Calculated properties

amorphous InGaZnO4 of low density (5.24 g/cm³), O atom (bonded to 1 In, 1 Ga and 1 Zn; 3.60 Å from the defect) at an O vacancy (charge +2; the missing O was bonded to 1 In and 2 Zn; nearest metals Zn at 2.2 Å, In at 2.4 Å, Zn at 3.0 Å, Ga at 3.1 Å and Ga at 3.2 Å); DFT-r2SCAN (remark: such values missed their lab check; a learned potential made the glass); quadrupole coupling C_Q of ¹⁷O: 4.32 MHz; field-gradient asymmetry η: 0.67
hydrogenated a-SiCN containing 39 atom % H (Si36N22C28H54 supercell), reaction Si-N + H2 → Si-H + H-N of one molecule with one Si-N bond, at one 1.77 Å bond picked for a low product, with the attacked Si bonded to 1 H, 1 N and 2 C, and the leaving N to 1 H and 2 Si at angles of 114° and 121° to the bond; rev-vdW-DF2 on r2SCAN+rVV10 geometries (remark: the same calculation in r2SCAN+rVV10 missed its lab check on reaction energies; the glass is a bond-switching model); reaction energy (from the free gas and the empty glass, negative if favourable): -0.67 eV
Si(110)/SiO2 system, Si dangling bond (backed by three Si, a centre of the Pb family) near the interface, 0.7 Å into the Si from interface 2, total charge 0, reaction: Si• + H2 → Si-H + H; r2SCAN+rVV10 (remark: one path at one site in one model; the released atom ends up bonded, not free; the same calculation in HSE06 missed its lab check); energy of the initial state relative to the neutral dangling bond alone and H2 in the gas: 0.38 eV; energy of the transition state relative to the neutral dangling bond alone and H2 in the gas: 1.38 eV; energy of the final state relative to the neutral dangling bond alone and H2 in the gas: 0.74 eV; reaction energy from separated reactants to separated products: 1.26 eV
α-cristobalite SiO2(101) with 4.9 F per nm², ligand transfer F* + HI → I* + HF, which hands I to a top Si atom (originally bonded to 3 O and 1 F), 1.63 nm² cell; RPBE//r2SCAN+rVV10 (remark: not checked against measurements); adsorption energy before reaction (negative if bound): 0.11 eV; reaction energy (from the separated reactants to the separated products): 0.77 eV; reaction energy (from the separated reactants to the adsorbed products, before desorption): 0.83 eV; desorption energy of the gaseous product: -0.06 eV